Calculated properties

Within HSE06 hybrid DFT, PrNiB2 (praseodymium nickel boride) (Amm2, no. 38) (remark: not the ground state) is found to have a calculated energy gap of 0.00 eV.
Within DD-RSH-CAM, TiW2O8 (titanium tungsten oxide) (C2/m, no. 12) (in the unit cell of ZrW2O8) is found to have a calculated energy gap of 5.03 eV.